Computed values

DFT-r2SCAN gives AuSbSn (R3) a density of states within about 0.4 eV of the Fermi level of 0.436 states/eV per atom. DFT-HSE06 predicts that N substituting for O (next to 2 Ir) in Y2Ir2O7 (Fd-3m) (1 in 28) has a density of states within about 0.4 eV of the Fermi level of 0.161 states/eV per atom.